diamond(100)-(2×1), with one H on each dimer atom, after replacing 15.8 H per nm² by F, removal of one surface atom as CF4(g), 1.01 nm² surface cell | RPBE//r2SCAN+rVV10 (remark: not checked against measurements; an upper bound) | removal energy (at the easiest site found, with any ligands taken from the surface) 5.45 eV
initially bare Nb(110), after adsorbing 26.1 O per nm², removal of one surface atom as Nb(g), 0.92 nm² cell | rev-vdW-DF2//r2SCAN+rVV10 (remark: not checked against measurements; a rebuilt layer, which a real surface needn't reach; an upper bound) | removal energy (at the easiest site found, with any ligands taken from the surface) 9.40 eV
initially bare Si0.5Ge0.5(100), with buckled dimers (p(2×2)), after adsorbing 4.9 H per nm², removal of one surface atom as GeH4(g), 1.23 nm² cell | r2SCAN+rVV10 (remark: not checked against measurements; an upper bound; one random arrangement of the alloy) | removal energy (at the easiest site found, with any ligands taken from the surface) 5.30 eV
initially bare 4H-SiC(11-20), after adsorbing 11.2 HCl per nm², removal of one surface atom as SiCl3(g), 1.07 nm² cell | rev-vdW-DF2//r2SCAN+rVV10 (remark: not checked against measurements; a rebuilt layer, which a real surface needn't reach; an upper bound) | removal energy (at the easiest site found, with any ligands taken from the surface) 3.82 eV
clean Al(100) surface after uptake of 18.9 N atoms/nm², removal of one surface atom as Al(g), 1.27 nm² surface cell | r2SCAN+rVV10 (remark: not checked against measurements; a rebuilt layer, which a real surface needn't reach; an upper bound) | removal energy (at the easiest site found, with any ligands taken from the surface) 4.03 eV
fluorinated rutile GeO2(110), with 5.6 terminal F and 5.6 bridging F per nm², after replacing 0.9 O per nm² by 2 F each, removal of one surface atom as GeF4(g), 1.07 nm² cell | HSE06//r2SCAN+rVV10 (remark: not checked against measurements; a rebuilt layer, which a real surface needn't reach; an upper bound; sensitive to the slab's thickness) | removal energy (at the easiest site found, with any ligands taken from the surface) 2.66 eV
clean Au(111) surface after uptake of 6.9 F atoms/nm², removal of one surface atom as AuF(g), 0.87 nm² surface cell | rev-vdW-DF2//r2SCAN+rVV10 (remark: not checked against measurements; a rebuilt layer, which a real surface needn't reach; an upper bound) | removal energy (at the easiest site found, with any ligands taken from the surface) 2.93 eV
clean W(110) surface after uptake of 10.6 I atoms/nm², removal of one surface atom as WI4(g), 0.85 nm² surface cell | rev-vdW-DF2//r2SCAN+rVV10 (remark: not checked against measurements; a rebuilt layer, which a real surface needn't reach; an upper bound) | removal energy (at the easiest site found, with any ligands taken from the surface) 1.16 eV
initially clean InP(110) after adsorption of 2.7 F atoms per nm², removal of one surface atom as InF(g), 1.47 nm² surface cell | HSE06//r2SCAN+rVV10 (remark: not checked against measurements; a rebuilt layer, which a real surface needn't reach; an upper bound) | removal energy (at the easiest site found, with any ligands taken from the surface) 2.50 eV
initially clean GaAs(110) after adsorption of 8.9 O atoms per nm², removal of one surface atom as GaO(g), 1.35 nm² surface cell | HSE06//r2SCAN+rVV10 (remark: not checked against measurements; a rebuilt layer, which a real surface needn't reach; an upper bound) | removal energy (at the easiest site found, with any ligands taken from the surface) 5.93 eV
clean Ag(111) surface after uptake of 1.2 F atoms/nm², removal of one surface atom as Ag(g), 0.86 nm² surface cell | RPBE//r2SCAN+rVV10 (remark: not checked against measurements; an upper bound) | removal energy (at the easiest site found, with any ligands taken from the surface) 2.28 eV
CoSi₂(111) (Si/Co/Si trilayer termination) + 3.6 Cl/nm² (adsorbed on the bare surface), removal of one surface atom as SiCl4(g), 1.10 nm² surface cell | RPBE//r2SCAN+rVV10 (remark: not checked against measurements; an upper bound) | removal energy (at the easiest site found, with any ligands taken from the surface) 0.97 eV